Calculated properties

Compound & Symmetry & Functional & Remark & Energy of formation [eV per atom] \\
\hline
YCo2SiP & I4mm & PBEsol & - & -1.05 \\
YAgOSe & R-3m & PBEsol & - & -1.92 \\
ZrV2O4 & Imma & PBEsol & - & -2.49 \\
MgTa3C (magnesium tantalum carbide) & Pm-3m & LDA & - & 0.01 \\
TiPt5P (titanium platinum phosphide) & P4/mmm & r2SCAN+rVV10 & - & -0.73 \\
WNbSi & Pmmn & PBEsol & - & -0.42 \\
TaTi2AlB8 (tantalum titanium aluminum boride) & P6/mmm & MS2 & doubtful: it includes the strain energy of another functional's geometry & -0.69 \\
Hf-Ru-Co compound Hf4RuCo & I422 & r²SCAN & - & -0.31 \\
Zr4GaN3 & Pm-3m & r²SCAN & - & -1.16 \\
Hf3TaN & Pm-3m & SCAN & doubtful: it includes the strain energy of another functional's geometry & -0.76 \\
GaAl3As4 & P2/m & r2SCAN+rVV10 & - & -0.23 \\
LaY3GePTe2 & Pm & r²SCAN & - & -1.65 \\
TiPdPtIn & F-43m & HSE06 & - & -0.82 \\
Li2ZnGeTe4 & I-4 & PBEsol+D3(BJ) & doubtful: it includes the strain energy of another functional's geometry & -0.40 \\
In2AlGaN2Sb2 & Pm & PBEsol & - & -0.05 \\
Cu2MnGeS4 & I-4 & LDA & doubtful: it includes the strain energy of another functional's geometry & -0.41 \\
Cu2GeSSe2 & Imm2 & PET-MAD-S 1.6 (machine-learned potential) & - & -0.32 \\
Mn2C (manganese carbide) & I4/mcm & rSCAN & doubtful: it includes the strain energy of another functional's geometry & 0.25 \\
Ti4AsSbBi2 & P2/m & r²SCAN & - & -0.41 \\
Ti-Pt-Cu compound Ti4PtCu & P4/mmm & r2SCAN+SOC & - & -0.42 \\
Nb-Ni-Sn compound NbNiSn & F-43m & TM & - & -0.23 \\
LiCdBiF6 (lithium cadmium bismuth fluoride) & P3 & SCAN+rVV10 & - & -2.67 \\
Mg4SO3 & Amm2 & SCAN+rVV10 & - & -2.51 \\
K2Mg2AsBi & P4mm & PBEsol & - & -0.57 \\
LaScP2 (lanthanum scandium phosphide) & R-3m & HSE06 & doubtful: it includes the strain energy of another functional's geometry & -1.68 \\
Ba3Sr3S2Se4 & C2 & r²SCAN & - & -2.39 \\
PbZn3Se4 & P-43m & HSE06 & - & -0.65 \\
ScGeSbS4 & R3m & optB86b-vdW & doubtful: it includes the strain energy of another functional's geometry & -0.95 \\
Ca2MnO3 & Immm & BLYP & - & -2.70 \\
Hf2SnS4Se2 & Cm & rVV10 & - & -1.13 \\
PbCdSe2 (lead cadmium selenide) & Pmc2_1 & PBEsol & - & -0.43 \\
NaRuO3 & R-3c & r²SCAN & - & -1.37 \\